DFT results

Crystal  Symmetry  System  Functional  Remark  Lowest optical phonon frequency at Γ (imaginary shown as negative) [cm^-1]
ordered Sn0.25Si0.25Ge0.5  P-4m2, tetragonal  -  PET-MAD-S 1.6 (machine-learned potential)  -  48.97
ScFeO3  P4mm, tetragonal  -  MACE-MPA-0 (machine-learned potential)  not the ground state  -112.7
PbSnO3  P4mm, tetragonal  fixed PbTiO3 cell  GGA-PBE  doubtful: it relaxed to a cell whose proportions differ from the given one's by over 8%  65.89
Ni3RhAl4  Im-3m  -  PET-OMat-S (machine-learned potential)  -  109.2
Cd2AsCl  P3m1, trigonal  ε = +2% along [0001], all other strain components zero  PW91  -  34.86
TaN  P63mc, hexagonal  -  r²SCAN  -  87.06
ordered GaSe0.5S0.5  -  2D sheet, biaxially strained in plane by -1%  GGA-PBEsol  -  60.31
CoNi2Fe  I-4m2, tetragonal  -  PET-OMat-S (machine-learned potential)  -  196.0
GaSb  -  uniaxial strain ∥ [111]: +3%  r²SCAN  -  211.9
Al3PAsSb  Cm, monoclinic  -  GGA-PBE  -  77.86
ordered Sn0.5Ge0.5O2  Cmmm, orthorhombic  ε_biax = -1.5% in the (010) plane  rigid-ion Morse (force field)  -  176.1
NaLaRuTaO6  F-43m, cubic  -  CHGNet 0.3.0 (machine-learned potential)  -  -226.6
TiMoAlC  P-3m1  +2% biaxial strain in the (0001) plane  GGA-PBEsol  -  94.45
GeBi2Te4  I-4m2, tetragonal  -  GFN1-xTB (tight binding)  -  -187.7
WTiSSe3  P3m1, trigonal  -  GFN1-xTB (tight binding)  -  11.12
In2GaAlO6  R3, rhombohedral  -  SevenNet-0+D3(BJ) (machine-learned potential)  -  130.2
Al2NP  P3m1, trigonal  external pressure of 15 GPa  GGA-PBE  -  49.01
RhAl2  Fm-3m  -  r²SCAN  -  253.2
ordered Sc0.5In0.5N  Cmmm, orthorhombic  -  PET-OMat-S (machine-learned potential)  -  108.4
NiSi  Pmmn, orthorhombic  external pressure of 4 GPa  GFN1-xTB (tight binding)  doubtful: it relaxed to a cell whose proportions differ from the given one's by over 8%  42.41
Ge3Si  P-4m2  +2% uniaxial strain along [001], other dimensions held  GFN1-xTB (tight binding)  -  74.65
TiCo6Ge3Si3  P-6m2, hexagonal  -  PET-OMat-S (machine-learned potential)  -  -71.11
PbZn5SeTe5  P3m1, trigonal  -  MACE-MPA-0 (machine-learned potential)  -  10.59
ordered Hf0.25Zr0.75Se2  P-3m1, trigonal  ε_biax = +0.8% in the (0001) plane  PBE+D3(BJ)  -  59.00